Calculated properties

Q: What does r²SCAN give for ScRu2 (space group P63/mmc)?
A: The formation energy per atom is -0.40 eV atom⁻¹.

Q: What does r²SCAN give for MgNiAu2 (space group P4/mmm)?
A: The free-carrier plasma energy without interband screening is 5.19 eV, the lowest unscreened intraband plasma energy over electric-field directions is 3.92 eV, the plasmonic FOM (−Re ε/Im ε) at 633 nm is 0.24, the absorptance averaged over the solar spectrum in the opaque limit is 35 %, the visible light transmittance of a 10 nm film is 20 % and the spectral extent of optical hyperbolicity is 0.00 eV.

Q: What does r²SCAN give for Zr2Ni9Ga (space group P4/mmm)?
A: The free-carrier plasma energy without interband screening is 2.28 eV, the lowest unscreened intraband plasma energy over electric-field directions is 2.06 eV, the lowest bulk plasmon energy is 15.38 eV, the plasmonic FOM (−Re ε/Im ε) at 633 nm is 0.19, the absorptance averaged over the solar spectrum in the opaque limit is 38 % and the visible light transmittance of a 10 nm film is 15 %.

Q: What does HSE06 give for FeAmO3 (space group Pnma)?
A: The theoretical energy gap is 2.76 eV.

Q: What does r²SCAN give for Pd2Cu6Ge (space group C2/m)?
A: The average Pd Bader charge is -0.27 e, the average Cu Bader charge is 0.05 e and the average Ge Bader charge is 0.25 e.

Q: What does r²SCAN give for Ta6AlSi (space group Pm-3)?
A: The average volume per atom is 17.0 Å3/atom.

Task: estimate the r²SCAN result for Mg2GeS4 (space group I-42m).
Answer: electron band mass 0.85 m0

Q: What does HSE06 give for NaSm2IrO6 (space group P21/c) (remark: 4f levels left out)?
A: The theoretical energy gap is 1.51 eV.

Q: What does r²SCAN give for Sc8GaAl2 (space group Immm)?
A: The electronic density of states at the Fermi level N(EF) is 0.67 per eV per atom.

Q: What does r²SCAN give for KMnAlH6 (space group P-6m2)?
A: The formation energy per atom is -0.17 eV atom⁻¹.

Task: estimate the r²SCAN result for Li8Sb2S (space group Immm).
Answer: average volume per atom 17.7 Å3/atom

Task: estimate the r²SCAN+rVV10 result for BaMnSiSe4 (space group P21/m).
Answer: asymptotic Curie temperature -57 K